{"compound": "protolytic elimination of HBr from TiH₃Br + H₂ to form TiH₄ in the gas phase", "method": "ωB97X-D3(BJ)", "length of the newly formed Ti–H bond in the first product [Å]": 1.69, "Mayer bond index for the Ti-H bond formed in the first product": 0.97, "Hirshfeld stockholder charge on the first product's titanium atom [e]": 0.57, "r(H–Br) for the bond formed in the second product [Å]": 1.42, "Mayer bond order between the newly bonded H and Br atoms in the second product": 0.99}